{"formula": "Mg₂In₂SeS₄", "sg": "P3̄m1", "xc": "r2SCAN+rVV10", "lattice thermal conductivity along a at 300 K by the Boltzmann equation in r2SCAN [W/(m K)]": 9.03, "lattice thermal conductivity along b at 300 K by the Boltzmann equation in r2SCAN [W/(m K)]": 9.03, "lattice thermal conductivity along c at 300 K by the Boltzmann equation in r2SCAN [W/(m K)]": 1.61, "free path beyond which half of the heat is carried at 300 K by the Boltzmann equation in r2SCAN [nm]": 41.8, "mean lattice thermal conductivity with one isotope of each element at 300 K by the Boltzmann equation in r2SCAN [W/(m K)]": 6.62, "share of the heat-carrying phonons' scattering that is by four-phonon collisions at 300 K by the Boltzmann equation in r2SCAN [%]": 10.4}
{"formula": "Sr₅P₈", "sg": "C2/m", "xc": "r2SCAN+rVV10", "lattice thermal conductivity along a at 300 K by the Boltzmann equation in r2SCAN [W/(m K)]": 3.06, "lattice thermal conductivity along b at 300 K by the Boltzmann equation in r2SCAN [W/(m K)]": 3.09, "lattice thermal conductivity along c at 300 K by the Boltzmann equation in r2SCAN [W/(m K)]": 3.34, "free path beyond which half of the heat is carried at 300 K by the Boltzmann equation in r2SCAN [nm]": 34.1, "mean lattice thermal conductivity with one isotope of each element at 300 K by the Boltzmann equation in r2SCAN [W/(m K)]": 3.19, "share of the heat-carrying phonons' scattering that is by four-phonon collisions at 300 K by the Boltzmann equation in r2SCAN [%]": 8.2}
{"formula": "LaZn₃As₃", "sg": "Pnma", "xc": "r2SCAN+rVV10", "lattice thermal conductivity along a at 300 K by the Boltzmann equation in r2SCAN [W/(m K)]": 1.41, "lattice thermal conductivity along b at 300 K by the Boltzmann equation in r2SCAN [W/(m K)]": 3.17, "lattice thermal conductivity along c at 300 K by the Boltzmann equation in r2SCAN [W/(m K)]": 1.74, "free path beyond which half of the heat is carried at 300 K by the Boltzmann equation in r2SCAN [nm]": 35.2, "mean lattice thermal conductivity with one isotope of each element at 300 K by the Boltzmann equation in r2SCAN [W/(m K)]": 2.12, "share of the heat-carrying phonons' scattering that is by four-phonon collisions at 300 K by the Boltzmann equation in r2SCAN [%]": 7.3}
{"formula": "Ag2InAlSe2S2", "sg": "C2", "xc": "r2SCAN", "lattice thermal conductivity along a at 300 K by the Boltzmann equation in r2SCAN [W/(m K)]": 0.55, "lattice thermal conductivity along b at 300 K by the Boltzmann equation in r2SCAN [W/(m K)]": 0.48, "lattice thermal conductivity along c at 300 K by the Boltzmann equation in r2SCAN [W/(m K)]": 0.63, "free path beyond which half of the heat is carried at 300 K by the Boltzmann equation in r2SCAN [nm]": 5.9, "mean lattice thermal conductivity with one isotope of each element at 300 K by the Boltzmann equation in r2SCAN [W/(m K)]": 0.55, "share of the heat-carrying phonons' scattering that is by four-phonon collisions at 300 K by the Boltzmann equation in r2SCAN [%]": 35.7}
{"formula": "zinc-blende CdSe", "sg": "F-43m", "xc": "r2SCAN+rVV10", "lattice thermal conductivity along a at 300 K by the Boltzmann equation in r2SCAN [W/(m K)]": 7.09, "lattice thermal conductivity along b at 300 K by the Boltzmann equation in r2SCAN [W/(m K)]": 7.09, "lattice thermal conductivity along c at 300 K by the Boltzmann equation in r2SCAN [W/(m K)]": 7.09, "free path beyond which half of the heat is carried at 300 K by the Boltzmann equation in r2SCAN [nm]": 140.9, "mean lattice thermal conductivity with one isotope of each element at 300 K by the Boltzmann equation in r2SCAN [W/(m K)]": 7.33, "share of the heat-carrying phonons' scattering that is by four-phonon collisions at 300 K by the Boltzmann equation in r2SCAN [%]": 41.8, "measured": "CdSe (hexagonal, P63mc): thermal conductivity = 6.9 W/(m K) (single crystal, along c); CdSe (hexagonal, point group 6mm, P63mc): thermal conductivity = 6.2 W/(m K) (single crystal, in the basal plane, 293 K)"}
{"formula": "carlfriesite (CaTe₃O₈)", "xc": "r2SCAN", "lattice thermal conductivity along a at 300 K by the Boltzmann equation in r2SCAN [W/(m K)]": 3.75, "lattice thermal conductivity along b at 300 K by the Boltzmann equation in r2SCAN [W/(m K)]": 2.69, "lattice thermal conductivity along c at 300 K by the Boltzmann equation in r2SCAN [W/(m K)]": 5.39, "free path beyond which half of the heat is carried at 300 K by the Boltzmann equation in r2SCAN [nm]": 32.3, "mean lattice thermal conductivity with one isotope of each element at 300 K by the Boltzmann equation in r2SCAN [W/(m K)]": 4.12, "share of the heat-carrying phonons' scattering that is by four-phonon collisions at 300 K by the Boltzmann equation in r2SCAN [%]": 4.5}
{"formula": "Sr₂HfO₄", "sg": "P4₂/ncm", "xc": "r2SCAN", "lattice thermal conductivity along a at 300 K by the Boltzmann equation in r2SCAN [W/(m K)]": 2.75, "lattice thermal conductivity along b at 300 K by the Boltzmann equation in r2SCAN [W/(m K)]": 2.75, "lattice thermal conductivity along c at 300 K by the Boltzmann equation in r2SCAN [W/(m K)]": 1.53, "free path beyond which half of the heat is carried at 300 K by the Boltzmann equation in r2SCAN [nm]": 6.2, "mean lattice thermal conductivity with one isotope of each element at 300 K by the Boltzmann equation in r2SCAN [W/(m K)]": 2.35, "share of the heat-carrying phonons' scattering that is by four-phonon collisions at 300 K by the Boltzmann equation in r2SCAN [%]": 11.3}
{"formula": "Ge₂SiSe₆", "sg": "C2/c", "xc": "r2SCAN+rVV10", "lattice thermal conductivity along a at 300 K by the Boltzmann equation in r2SCAN [W/(m K)]": 1.24, "lattice thermal conductivity along b at 300 K by the Boltzmann equation in r2SCAN [W/(m K)]": 0.89, "lattice thermal conductivity along c at 300 K by the Boltzmann equation in r2SCAN [W/(m K)]": 0.93, "free path beyond which half of the heat is carried at 300 K by the Boltzmann equation in r2SCAN [nm]": 14.0, "mean lattice thermal conductivity with one isotope of each element at 300 K by the Boltzmann equation in r2SCAN [W/(m K)]": 1.04, "share of the heat-carrying phonons' scattering that is by four-phonon collisions at 300 K by the Boltzmann equation in r2SCAN [%]": 21.4}
{"formula": "AgCuHgSnTe₄", "sg": "I4̄", "xc": "r2SCAN", "remark": "without scattering by electrons", "lattice thermal conductivity along a at 300 K by the Boltzmann equation in r2SCAN [W/(m K)]": 1.55, "lattice thermal conductivity along b at 300 K by the Boltzmann equation in r2SCAN [W/(m K)]": 1.55, "lattice thermal conductivity along c at 300 K by the Boltzmann equation in r2SCAN [W/(m K)]": 1.39, "mean lattice thermal conductivity with one isotope of each element at 300 K by the Boltzmann equation in r2SCAN [W/(m K)]": 1.51, "lattice thermal conductivity in its best direction at 300 K by the Boltzmann equation in r2SCAN [W/(m K)]": 1.55}
{"formula": "TiNb₃O₆", "sg": "R3̄", "xc": "r2SCAN", "lattice thermal conductivity along a at 300 K by the Boltzmann equation in r2SCAN [W/(m K)]": 10.98, "lattice thermal conductivity along b at 300 K by the Boltzmann equation in r2SCAN [W/(m K)]": 10.98, "lattice thermal conductivity along c at 300 K by the Boltzmann equation in r2SCAN [W/(m K)]": 13.02, "free path beyond which half of the heat is carried at 300 K by the Boltzmann equation in r2SCAN [nm]": 104.6, "mean lattice thermal conductivity with one isotope of each element at 300 K by the Boltzmann equation in r2SCAN [W/(m K)]": 11.67, "share of the heat-carrying phonons' scattering that is by four-phonon collisions at 300 K by the Boltzmann equation in r2SCAN [%]": 2.6}
{"formula": "ilmenite-type MgSnO3", "sg": "R-3", "xc": "r2SCAN+rVV10", "lattice thermal conductivity along a at 300 K by the Boltzmann equation in r2SCAN [W/(m K)]": 15.05, "lattice thermal conductivity along b at 300 K by the Boltzmann equation in r2SCAN [W/(m K)]": 15.05, "lattice thermal conductivity along c at 300 K by the Boltzmann equation in r2SCAN [W/(m K)]": 14.22, "free path beyond which half of the heat is carried at 300 K by the Boltzmann equation in r2SCAN [nm]": 101.7, "mean lattice thermal conductivity with one isotope of each element at 300 K by the Boltzmann equation in r2SCAN [W/(m K)]": 15.15, "share of the heat-carrying phonons' scattering that is by four-phonon collisions at 300 K by the Boltzmann equation in r2SCAN [%]": 3.3, "measured": "MgSnO3 (phase not stated): thermal conductivity = 0.0808 W/(cm K) (321.7 K, bulk density 5.18 g/cm3, water absorption 0.26%), thermal conductivity = 0.0761 W/(cm K) (317.3 K, bulk density 5.18 g/cm3, water absorption 0.26%)"}
{"formula": "ferroelectric LiNbO3", "sg": "R3c", "xc": "r2SCAN", "lattice thermal conductivity along a at 300 K by the Boltzmann equation in r2SCAN [W/(m K)]": 4.12, "lattice thermal conductivity along b at 300 K by the Boltzmann equation in r2SCAN [W/(m K)]": 4.12, "lattice thermal conductivity along c at 300 K by the Boltzmann equation in r2SCAN [W/(m K)]": 5.52, "free path beyond which half of the heat is carried at 300 K by the Boltzmann equation in r2SCAN [nm]": 13.6, "mean lattice thermal conductivity with one isotope of each element at 300 K by the Boltzmann equation in r2SCAN [W/(m K)]": 4.60, "share of the heat-carrying phonons' scattering that is by four-phonon collisions at 300 K by the Boltzmann equation in r2SCAN [%]": 7.9, "measured": "thermal conductivity = 4.5 W/(m K) (single crystal, in the basal plane, 300 K), thermal conductivity = 4.4 W/(m K) (single crystal, along c, 300 K)"}
{"formula": "RbGe₃As₃", "sg": "Pnma", "xc": "r2SCAN+rVV10", "lattice thermal conductivity along a at 300 K by the Boltzmann equation in r2SCAN [W/(m K)]": 1.20, "lattice thermal conductivity along b at 300 K by the Boltzmann equation in r2SCAN [W/(m K)]": 5.69, "lattice thermal conductivity along c at 300 K by the Boltzmann equation in r2SCAN [W/(m K)]": 0.43, "free path beyond which half of the heat is carried at 300 K by the Boltzmann equation in r2SCAN [nm]": 17.6, "mean lattice thermal conductivity with one isotope of each element at 300 K by the Boltzmann equation in r2SCAN [W/(m K)]": 2.55, "share of the heat-carrying phonons' scattering that is by four-phonon collisions at 300 K by the Boltzmann equation in r2SCAN [%]": 11.0}
{"formula": "Ho₂Sn₂O₇", "sg": "Fd3̄m", "xc": "r2SCAN", "lattice thermal conductivity along a at 300 K by the Boltzmann equation in r2SCAN [W/(m K)]": 3.26, "lattice thermal conductivity along b at 300 K by the Boltzmann equation in r2SCAN [W/(m K)]": 3.26, "lattice thermal conductivity along c at 300 K by the Boltzmann equation in r2SCAN [W/(m K)]": 3.26, "free path beyond which half of the heat is carried at 300 K by the Boltzmann equation in r2SCAN [nm]": 37.8, "mean lattice thermal conductivity with one isotope of each element at 300 K by the Boltzmann equation in r2SCAN [W/(m K)]": 3.26, "share of the heat-carrying phonons' scattering that is by four-phonon collisions at 300 K by the Boltzmann equation in r2SCAN [%]": 13.0}
{"formula": "Mg₂InPN₄", "sg": "Pmn2₁", "xc": "r2SCAN", "lattice thermal conductivity along a at 300 K by the Boltzmann equation in r2SCAN [W/(m K)]": 33.42, "lattice thermal conductivity along b at 300 K by the Boltzmann equation in r2SCAN [W/(m K)]": 25.26, "lattice thermal conductivity along c at 300 K by the Boltzmann equation in r2SCAN [W/(m K)]": 32.06, "free path beyond which half of the heat is carried at 300 K by the Boltzmann equation in r2SCAN [nm]": 355.5, "mean lattice thermal conductivity with one isotope of each element at 300 K by the Boltzmann equation in r2SCAN [W/(m K)]": 30.79, "share of the heat-carrying phonons' scattering that is by four-phonon collisions at 300 K by the Boltzmann equation in r2SCAN [%]": 2.2}
{"formula": "Ba₂SrUO₆", "sg": "P2₁/c", "xc": "r2SCAN", "lattice thermal conductivity along a at 300 K by the Boltzmann equation in r2SCAN [W/(m K)]": 1.84, "lattice thermal conductivity along b at 300 K by the Boltzmann equation in r2SCAN [W/(m K)]": 1.63, "lattice thermal conductivity along c at 300 K by the Boltzmann equation in r2SCAN [W/(m K)]": 1.81, "free path beyond which half of the heat is carried at 300 K by the Boltzmann equation in r2SCAN [nm]": 21.5, "mean lattice thermal conductivity with one isotope of each element at 300 K by the Boltzmann equation in r2SCAN [W/(m K)]": 1.73, "share of the heat-carrying phonons' scattering that is by four-phonon collisions at 300 K by the Boltzmann equation in r2SCAN [%]": 15.9}